Computed values

Within DFT (r2SCAN), OsBe$_3$ [I4/mmm] is found to have an osmium 5d occupation number per atom of 7.0 and an occupied Os 5d band centre relative to the VBM of -3.46 eV.
BaPdSb [P63/mmc] was studied in r2SCAN+rVV10, where its antimony 5p occupation number per atom equals 4.2 and its band center ε_5p − E$_F$ of occupied Sb states equals -1.97 eV.
K$_4$PaPu$_3$S$_8$ [R-3m] was studied in r2SCAN+rVV10, where its potassium 3p occupation number per atom equals 6.0, its band center ε_3p − E$_F$ of occupied K states equals -15.13 eV, its protactinium 6d occupation number per atom equals 2.3, its protactinium 5f occupation number per atom equals 1.8, its band center ε_5f − E$_F$ of occupied Pa states equals -1.58 eV and its plutonium 6d occupation number per atom equals 1.9.
Pd14GaAl [P4/mmm] was studied in DFT (r2SCAN), where its palladium 4d occupation number per atom equals 9.3, its band center ε_4d − E$_F$ of occupied Pd states equals -2.63 eV, its gallium 4s occupation number per atom equals 1.1, its band center ε_4s − E$_F$ of occupied Ga states equals -7.00 eV, its gallium 4p occupation number per atom equals 2.0 and its band center ε_4p − E$_F$ of occupied Ga states equals -3.99 eV.
Within r2SCAN+rVV10, Hg3PCl3 [P-3m1] is found to have a mercury 5d occupation number per atom of 9.9, an occupied Hg 5d band centre relative to the VBM of -5.49 eV, a phosphorus 3p occupation number per atom of 4.1, an occupied P 3p band centre relative to the VBM of -2.00 eV, a chlorine 3p occupation number per atom of 5.7 and an occupied Cl 3p band centre relative to the VBM of -1.82 eV.
C$_4$H$_{10}$N$_{12}$O$_8$ [C2/c] was studied in r2SCAN+rVV10, where its nitrogen 2p occupation number per atom equals 2.8 and its occupied N 2p band centre relative to the VBM equals -5.09 eV.
NbV$_2$Ga$_2$ [C2/m] was studied in DFT (r2SCAN), where its niobium 4d occupation number per atom equals 4.4, its band center ε_4d − E$_F$ of occupied Nb states equals -2.02 eV, its vanadium 3d occupation number per atom equals 3.9, its band center ε_3d − E$_F$ of occupied V states equals -1.35 eV, its gallium 4s occupation number per atom equals 1.1 and its band center ε_4s − E$_F$ of occupied Ga states equals -6.76 eV.
Within DFT (r2SCAN), FrPaO$_3$ [Pm-3m] is found to have a protactinium 6d occupation number per atom of 1.7, an occupied Pa 6d band centre relative to the VBM of -3.04 eV, a protactinium 5f occupation number per atom of 1.5, an occupied Pa 5f band centre relative to the VBM of -1.66 eV, an oxygen 2p occupation number per atom of 4.7 and an occupied O 2p band centre relative to the VBM of -1.73 eV.
Within r2SCAN+rVV10, C$_8$H$_{16}$N$_2$O$_8$S$_2$ [P2$_1$/c] is found to have a nitrogen 2p occupation number per atom of 3.2, an occupied N 2p band centre relative to the VBM of -6.27 eV, a sulfur 3p occupation number per atom of 1.3 and an occupied S 3p band centre relative to the VBM of -6.14 eV.
Fe$_5$CoIr$_6$ [C2/m] was studied in DFT (r2SCAN), where its iron 3d occupation number per atom equals 6.5, its band center ε_3d − E$_F$ of occupied Fe states equals -3.63 eV, its cobalt 3d occupation number per atom equals 7.5, its band center ε_3d − E$_F$ of occupied Co states equals -3.66 eV, its iridium 5d occupation number per atom equals 8.1 and its band center ε_5d − E$_F$ of occupied Ir states equals -3.36 eV.
TlBaYBr6 [P-31c] was studied in r2SCAN+rVV10, where its thallium 6s occupation number per atom equals 2.0, its occupied Tl 6s band centre relative to the VBM equals -3.32 eV, its thallium 6p occupation number per atom equals 0.8, its barium 5p occupation number per atom equals 6.0, its occupied Ba 5p band centre relative to the VBM equals -11.69 eV and its yttrium 4d occupation number per atom equals 1.7.
Within r2SCAN+rVV10, C$_{10}$H$_{10}$Br$_2$N$_2$O$_3$ [P-1] is found to have a carbon 2p occupation number per atom of 2.6, an occupied C 2p band centre relative to the VBM of -5.74 eV, a hydrogen 1s occupation number per atom of 0.6, an occupied H 1s band centre relative to the VBM of -5.95 eV, an oxygen 2p occupation number per atom of 4.5 and an occupied O 2p band centre relative to the VBM of -4.08 eV.
Within r2SCAN+rVV10, PdAsSe$_3$ [P2$_1$/m] is found to have a palladium 4d occupation number per atom of 8.9, a band center ε_4d − E$_F$ of occupied Pd states of -3.72 eV, an arsenic 4s occupation number per atom of 1.8, a band center ε_4s − E$_F$ of occupied As states of -11.14 eV, an arsenic 4p occupation number per atom of 2.9 and a selenium 4p occupation number per atom of 4.3.
BaMg$_4$Ag [Pmma] was studied in DFT (r2SCAN), where its barium 5p occupation number per atom equals 6.0, its band center ε_5p − E$_F$ of occupied Ba states equals -14.04 eV, its silver 4d occupation number per atom equals 9.9 and its band center ε_4d − E$_F$ of occupied Ag states equals -5.41 eV.
Within DFT (r2SCAN), CuGeSiP$_3$ [Cm] is found to have a copper 3d occupation number per atom of 9.7, a band center ε_3d − E$_F$ of occupied Cu states of -3.62 eV, a germanium 4s occupation number per atom of 1.3, a band center ε_4s − E$_F$ of occupied Ge states of -10.83 eV, a germanium 4p occupation number per atom of 2.4 and a silicon 3p occupation number per atom of 2.4.
Y2Co5Ga2 [R-3m] was studied in DFT (r2SCAN), where its yttrium 4d occupation number per atom equals 2.3, its band center ε_4d − E$_F$ of occupied Y states equals -2.31 eV, its cobalt 3d occupation number per atom equals 7.8, its band center ε_3d − E$_F$ of occupied Co states equals -2.18 eV, its gallium 4s occupation number per atom equals 1.2 and its band center ε_4s − E$_F$ of occupied Ga states equals -7.09 eV.
C$_{14}$H$_{14}$CuN$_8$O$_{12}$ [P-1] was studied in r2SCAN+rVV10, where its copper 3d occupation number per atom equals 9.2, its occupied Cu 3d band centre relative to the VBM equals -1.92 eV, its carbon 2p occupation number per atom equals 2.6, its occupied C 2p band centre relative to the VBM equals -5.03 eV, its oxygen 2p occupation number per atom equals 4.5 and its occupied O 2p band centre relative to the VBM equals -3.73 eV.
SrAgAl$_2$ [R3m] was studied in DFT (r2SCAN), where its silver 4d occupation number per atom equals 9.7, its band center ε_4d − E$_F$ of occupied Ag states equals -5.83 eV, its aluminum 3p occupation number per atom equals 2.7 and its band center ε_3p − E$_F$ of occupied Al states equals -2.56 eV.
Within r2SCAN+rVV10, ordered SrSe$_{0.75}$S$_{0.25}$ [R-3m] is found to have a selenium 4p occupation number per atom of 5.5, an occupied Se 4p band centre relative to the VBM of -1.14 eV, a sulfur 3p occupation number per atom of 5.5 and an occupied S 3p band centre relative to the VBM of -1.44 eV.
C$_{18}$H$_{30}$N$_4$O$_8$S$_2$ [P-1] was studied in r2SCAN+rVV10, where its nitrogen 2p occupation number per atom equals 3.3, its occupied N 2p band centre relative to the VBM equals -5.68 eV, its sulfur 3p occupation number per atom equals 2.7 and its occupied S 3p band centre relative to the VBM equals -4.75 eV.
Within r2SCAN+U, ZnV$_3$O(PO$_4$)$_3$ [P2$_1$] is found to have an oxygen 2p occupation number per atom of 5.0 and an occupied O 2p band centre relative to the VBM of -5.01 eV.
Within DFT (r2SCAN), Ba$_2$AgGa$_4$Al$_3$ [P-4m2] is found to have a barium 5p occupation number per atom of 5.9, a band center ε_5p − E$_F$ of occupied Ba states of -13.41 eV, a silver 4d occupation number per atom of 9.8, a band center ε_4d − E$_F$ of occupied Ag states of -4.95 eV, a gallium 4s occupation number per atom of 1.2 and a band center ε_4s − E$_F$ of occupied Ga states of -6.28 eV.
Within DFT (r2SCAN), Ti6IrAs2 [P-62m] is found to have an arsenic 4p occupation number per atom of 3.9 and a band center ε_4p − E$_F$ of occupied As states of -4.14 eV.
Within r2SCAN+U, Ca$_3$Mn$_2$W$_2$O$_{12}$ [P1] is found to have a manganese 3d occupation number per atom of 4.9, an occupied Mn 3d band centre relative to the VBM of -3.60 eV, a tungsten 5d occupation number per atom of 3.0, an occupied W 5d band centre relative to the VBM of -4.99 eV, an oxygen 2p occupation number per atom of 5.0 and an occupied O 2p band centre relative to the VBM of -3.07 eV.
Sc$_4$SnTe$_4$ [C2/m] was studied in r2SCAN+rVV10, where its tellurium 5s occupation number per atom equals 1.8, its band center ε_5s − E$_F$ of occupied Te states equals -11.51 eV, its tellurium 5p occupation number per atom equals 4.6 and its band center ε_5p − E$_F$ of occupied Te states equals -3.10 eV.
Sc6NiGa3 [P21/m] was studied in DFT (r2SCAN), where its gallium 4p occupation number per atom equals 2.6 and its band center ε_4p − E$_F$ of occupied Ga states equals -2.19 eV.
Within r2SCAN+rVV10, KCeSe$_2$ [R-3m] is found to have a potassium 3p occupation number per atom of 6.0, an occupied K 3p band centre relative to the VBM of -14.33 eV, a cerium 5d occupation number per atom of 1.7, a cerium 4f occupation number per atom of 1.2, an occupied Ce 4f band centre relative to the VBM of -0.26 eV and a selenium 4p occupation number per atom of 4.8.
Co$_4$Ga$_3$Ge [R3] was studied in DFT (r2SCAN), where its cobalt 3d occupation number per atom equals 7.9, its band center ε_3d − E$_F$ of occupied Co states equals -1.74 eV, its gallium 4s occupation number per atom equals 1.1, its band center ε_4s − E$_F$ of occupied Ga states equals -6.95 eV, its gallium 4p occupation number per atom equals 2.3 and its band center ε_4p − E$_F$ of occupied Ga states equals -4.16 eV.
Pu$_5$Ru$_3$ [I4/mcm] was studied in DFT (r2SCAN), where its plutonium 6d occupation number per atom equals 2.2, its band center ε_6d − E$_F$ of occupied Pu states equals -2.24 eV, its plutonium 5f occupation number per atom equals 5.3, its band center ε_5f − E$_F$ of occupied Pu states equals -1.13 eV, its ruthenium 4d occupation number per atom equals 7.2 and its band center ε_4d − E$_F$ of occupied Ru states equals -2.28 eV.
PdAu$_2$Ge$_4$ [P2/m] was studied in DFT (r2SCAN), where its germanium 4p occupation number per atom equals 2.6 and its band center ε_4p − E$_F$ of occupied Ge states equals -3.68 eV.
Within DFT (r2SCAN), RuZnGe$_4$ [I4/mcm] is found to have a germanium 4p occupation number per atom of 2.7 and a band center ε_4p − E$_F$ of occupied Ge states of -4.45 eV.
RbCuHfTe$_3$ [P2$_1$/m] was studied in r2SCAN+rVV10, where its rubidium 4p occupation number per atom equals 6.0, its occupied Rb 4p band centre relative to the VBM equals -12.09 eV, its copper 3d occupation number per atom equals 9.8, its occupied Cu 3d band centre relative to the VBM equals -2.71 eV, its hafnium 5d occupation number per atom equals 2.8 and its tellurium 5s occupation number per atom equals 1.8.